First-principles data

Calculations on Sc₆GeP₂Te₃ (C2/m) with DFT-r2SCAN yield an average Sc Bader charge of 1.62 e, an average Ge Bader charge of -1.95 e, an average P Bader charge of -1.94 e and an average Te Bader charge of -1.30 e.
With DFT-r2SCAN, we obtain for SrMg₆Sn₂ (P4/mmm) an average Sr Bader charge of 1.41 e, an average Mg Bader charge of 0.53 e and an average Sn Bader charge of -2.29 e.
Calculations on MnCu5 (C2/m) with DFT-r2SCAN yield an average Mn Bader charge of 0.67 e and an average Cu Bader charge of -0.13 e.
Calculations on Pr₆Fe₁₃Tl (I4/mcm) with DFT-r2SCAN yield an average Pr Bader charge of 1.05 e, an average Fe Bader charge of -0.33 e and an average Tl Bader charge of -2.03 e.
Calculations on MgHfCu₂ (Fm3̄m) with DFT-r2SCAN yield an average Mg Bader charge of 1.57 e, an average Hf Bader charge of 1.34 e and an average Cu Bader charge of -1.46 e.
With DFT-r2SCAN, we obtain for Ca2Ag3Zn4In (P-4m2) an average Ca Bader charge of 1.43 e, an average Ag Bader charge of -0.75 e, an average Zn Bader charge of -0.13 e and an average In Bader charge of -0.07 e.
Calculations on Ba₃Ir(CN)₃ (P6₃/m) with DFT-r2SCAN yield an average Ba Bader charge of 1.47 e, an average Ir Bader charge of -0.37 e, an average C Bader charge of 0.31 e and an average N Bader charge of -1.65 e.
Calculations on RbK2RhCl6 (Pmmn) with r²SCAN+rVV10 yield an average Rb Bader charge of 0.87 e, an average K Bader charge of 0.88 e, an average Rh Bader charge of 1.04 e and an average Cl Bader charge of -0.61 e.
With DFT-r2SCAN, we obtain for LaZr2Zn9 (R-3m) an average La Bader charge of 1.34 e, an average Zr Bader charge of 1.20 e and an average Zn Bader charge of -0.42 e.
Calculations on Sr₂Pt₂Ge (C2/c) with DFT-r2SCAN yield an average Sr Bader charge of 1.36 e, an average Pt Bader charge of -1.24 e and an average Ge Bader charge of -0.23 e.
Calculations on CdThF6 (Fm-3m) with DFT-r2SCAN yield an average Cd Bader charge of 1.57 e, an average Th Bader charge of 3.03 e and an average F Bader charge of -0.77 e.
With r²SCAN+U, we obtain for Na₂FeInO₄ (P2/m) an average Na Bader charge of 0.86 e, an average Fe Bader charge of 1.88 e, an average In Bader charge of 1.88 e and an average O Bader charge of -1.37 e.